{"compound": "gas-phase dissociative ionization e⁻ + AsMe2(NEtMe) → AsMe2⁺ + NEtMe + 2 e⁻", "method": "CCSD(T)//ωB97X-D3(BJ)", "remark": "not checked against measurements", "Eth (thermochemical, 0 K) [eV]": 10.34}
{"compound": "electron-impact dissociative attachment of GeCl₄(NH₃) gas forming GeCl₃(NH₃) and Cl⁻", "method": "CCSD(T)//ωB97X-D3(BJ)", "remark": "not checked against measurements", "Eth (thermochemical, 0 K) [eV]": -0.07}
{"compound": "gas-phase dissociative ionization e⁻ + SnMe3(NMe2) → SnMe3 + NMe2⁺ (rearranged) + 2 e⁻", "method": "PBE0-D3(BJ)//ωB97X-D3(BJ)", "remark": "not checked against measurements", "Eth (thermochemical, 0 K) [eV]": 8.45}
{"compound": "gas-phase dissociative electron attachment e⁻ + As(NEtMe)2(OH) → As(NEtMe)2 + OH⁻", "method": "ωB97M-V//ωB97X-D3(BJ)", "remark": "not checked against measurements", "Eth (thermochemical, 0 K) [eV]": 1.97}
{"compound": "gas-phase dissociative ionization e⁻ + ScCl3(NMe3) → ScCl2(NMe3)⁺ + Cl + 2 e⁻", "method": "B2GP-PLYP-D3(BJ)//ωB97X-D3(BJ)", "remark": "not checked against measurements", "Eth (thermochemical, 0 K) [eV]": 11.30}
{"compound": "the gas-phase dissociative electron attachment e⁻ + ZrH(vinyl)3 → ZrH(vinyl)2 + C2H3⁻", "method": "PBE0-D3(BJ)//ωB97X-D3(BJ)", "remark": "not checked against measurements", "Eth (thermochemical, 0 K) [eV]": 2.85}
{"compound": "gas-phase dissociative ionization e⁻ + TeCl(NHtBu) → TeCl⁺ + NHtBu + 2 e⁻", "method": "CCSD(T)//ωB97X-D3(BJ)", "remark": "not checked against measurements", "Eth (thermochemical, 0 K) [eV]": 11.14}
{"compound": "tert-butyl loss from gas-phase Nb(tBu)Cl₄ on dissociative electron attachment, leaving the NbCl₄⁻ anion", "method": "B2GP-PLYP-D3(BJ)//ωB97X-D3(BJ)", "remark": "not checked against measurements", "Eth (thermochemical, 0 K) [eV]": -1.10}
{"compound": "the gas-phase dissociative electron attachment e⁻ + NiH(dmamp) → NiH⁻ + dmamp", "system": "dmamp: 1-dimethylamino-2-methyl-2-propoxo", "method": "r2SCAN-D4//ωB97X-D3(BJ)", "remark": "not checked against measurements; a ground state's spin is unsure", "Eth (thermochemical, 0 K) [eV]": 3.13}
{"compound": "gas-phase ion-pair formation e⁻ + Co(MeCp)(C4H6) → Co(MeCp)⁻ + 1,3-C4H6⁺ + e⁻", "system": "ligand: butadiene", "method": "ωB97M-V//ωB97X-D3(BJ)", "remark": "not checked against measurements; the double hybrid and the other functionals disagree", "Eth (thermochemical, 0 K) [eV]": 10.40}
{"compound": "gas-phase dissociative electron attachment e⁻ + MnCp(CO)(PF3) → MnCp(PF3)⁻ + CO", "method": "r2SCAN-D4//ωB97X-D3(BJ)", "remark": "not checked against measurements; a ground state's spin is unsure", "Eth (thermochemical, 0 K) [eV]": 0.58}
{"compound": "gas-phase dissociative electron attachment e⁻ + Co(CO)(NO)(PMe3) → Co(CO)(PMe3) + NO⁻", "method": "PBE0-D3(BJ)//ωB97X-D3(BJ)", "remark": "not checked against measurements", "Eth (thermochemical, 0 K) [eV]": 1.82}
{"compound": "the gas-phase dissociative ionization e⁻ + VEt4 → VEt3⁺ (rearranged) + C2H5 + 2 e⁻", "method": "B2GP-PLYP-D3(BJ)//ωB97X-D3(BJ)", "remark": "not checked against measurements; spin-contaminated", "Eth (thermochemical, 0 K) [eV]": 8.28}
{"compound": "the gas-phase dissociative electron attachment e⁻ + SnMe3(NiPr2) → SnMe2(NiPr2)⁻ + CH3", "method": "PBE0-D3(BJ)//ωB97X-D3(BJ)", "remark": "not checked against measurements", "Eth (thermochemical, 0 K) [eV]": 1.07}
{"compound": "gas-phase ion-pair formation e⁻ + PdH(hfac) → PdH⁺ + hfac⁻ + e⁻", "system": "hfac: hexafluoroacetylacetonato", "method": "B2GP-PLYP-D3(BJ)//ωB97X-D3(BJ)", "remark": "not checked against measurements", "Eth (thermochemical, 0 K) [eV]": 7.50}
{"compound": "the gas-phase dissociative electron attachment e⁻ + SbCl2(NEt2) → SbCl2⁻ + NEt2", "method": "ωB97M-V//ωB97X-D3(BJ)", "remark": "not checked against measurements; a ground state's spin is unsure", "Eth (thermochemical, 0 K) [eV]": 0.47}
{"compound": "gas-phase DEA of CuF(hfac) releasing the hfac⁻ anion and neutral CuF", "system": "hfac: hexafluoroacetylacetonato", "method": "PBE0-D3(BJ)//ωB97X-D3(BJ)", "remark": "not checked against measurements", "Eth (thermochemical, 0 K) [eV]": -0.59}
{"compound": "the gas-phase dissociative electron attachment e⁻ + Ti(C5Me5)H3 → TiH3 + C5Me5⁻", "method": "ωB97M-V//ωB97X-D3(BJ)", "remark": "not checked against measurements", "Eth (thermochemical, 0 K) [eV]": 2.53}
{"compound": "gas-phase dissociative electron attachment e⁻ + Ge(OH)(iPr-amd) → Ge(iPr-amd)⁻ (rearranged) + OH", "system": "iPr-amd: N,N'-diisopropylacetamidinato", "method": "B2GP-PLYP-D3(BJ)//ωB97X-D3(BJ)", "remark": "not checked against measurements", "Eth (thermochemical, 0 K) [eV]": 4.01}
{"compound": "the gas-phase ion-pair formation e⁻ + AlMe2(CH2Ph) → AlMe(CH2Ph)⁺ (rearranged) + CH3⁻ + e⁻", "method": "CCSD(T)//ωB97X-D3(BJ)", "remark": "not checked against measurements", "Eth (thermochemical, 0 K) [eV]": 9.27}
{"compound": "gas-phase ion-pair formation e⁻ + Mo(CO)5(SMe2) → Mo(CO)5⁻ + Me2S⁺ + e⁻", "method": "r2SCAN-D4//ωB97X-D3(BJ)", "remark": "not checked against measurements", "Eth (thermochemical, 0 K) [eV]": 7.62}
{"compound": "gas-phase ion-pair formation e⁻ + IrCp(vtms)(CO) → IrCp(CO)⁻ + SiMe3(vinyl)⁺ + e⁻", "system": "vtms: vinyltrimethylsilane", "method": "r2SCAN-D4//ωB97X-D3(BJ)", "remark": "not checked against measurements", "Eth (thermochemical, 0 K) [eV]": 9.85}
{"compound": "gas-phase dissociative electron attachment e⁻ + GaBr3(OMe2) → GaBr3⁻ + Me2O", "method": "CCSD(T)//ωB97X-D3(BJ)", "remark": "not checked against measurements", "Eth (thermochemical, 0 K) [eV]": -0.94}
{"compound": "the gas-phase ion-pair formation e⁻ + InBr3(NCMe) → InBr2(NCMe)⁺ + Br⁻ + e⁻", "system": "NCMe: acetonitrile", "method": "CCSD(T)//ωB97X-D3(BJ)", "remark": "not checked against measurements", "Eth (thermochemical, 0 K) [eV]": 6.70}
{"compound": "gas-phase ion-pair formation e⁻ + PtHMe(cod) → PtH(cod)⁺ + CH3⁻ + e⁻", "system": "cod: 1,5-cyclooctadiene", "method": "r2SCAN-D4//ωB97X-D3(BJ)", "remark": "not checked against measurements", "Eth (thermochemical, 0 K) [eV]": 9.19}
{"compound": "gas-phase ion-pair formation e⁻ + AuMe(PMe3) → AuMe⁻ + PMe3⁺ + e⁻", "method": "CCSD(T)//ωB97X-D3(BJ)", "remark": "not checked against measurements", "Eth (thermochemical, 0 K) [eV]": 9.22}
{"compound": "gas-phase ion-pair formation e⁻ + ZnCl2(NCMe) → ZnCl(NCMe)⁺ + Cl⁻ + e⁻", "system": "NCMe: acetonitrile", "method": "CCSD(T)//ωB97X-D3(BJ)", "remark": "not checked against measurements", "Eth (thermochemical, 0 K) [eV]": 6.87}
{"compound": "gas-phase dissociative ionization e⁻ + SiEt(NMe2)3 → SiEt(NMe2)2 + NMe2⁺ (rearranged) + 2 e⁻", "method": "r2SCAN-D4//ωB97X-D3(BJ)", "remark": "not checked against measurements", "Eth (thermochemical, 0 K) [eV]": 9.75}
{"compound": "gas-phase dissociative electron attachment e⁻ + BMe2(Me-amd) → BMe2⁻ + Me-amd", "system": "Me-amd: N,N'-dimethylacetamidinato", "method": "CCSD(T)//ωB97X-D3(BJ)", "remark": "not checked against measurements", "Eth (thermochemical, 0 K) [eV]": 5.00}
{"compound": "reaction Ni(CO)₂(N₂)(g) + e⁻ → Ni(CO)₂⁻(g) + N₂⁺(g) + e⁻", "method": "CCSD(T)//ωB97X-D3(BJ)", "remark": "not checked against measurements; some of this molecule's thresholds have a large triples correction; spin-contaminated", "Eth (thermochemical, 0 K) [eV]": 15.85}
{"compound": "gas-phase dissociative ionization e⁻ + SbH(NEtMe)2 → SbH(NEtMe) + NEtMe⁺ (rearranged) + 2 e⁻", "method": "r2SCAN-D4//ωB97X-D3(BJ)", "remark": "not checked against measurements", "Eth (thermochemical, 0 K) [eV]": 7.22}
{"compound": "gas-phase dissociative ionization e⁻ + AsMe2(tBu) → AsMe(tBu)⁺ + CH3 + 2 e⁻", "method": "B2GP-PLYP-D3(BJ)//ωB97X-D3(BJ)", "remark": "not checked against measurements", "Eth (thermochemical, 0 K) [eV]": 10.02}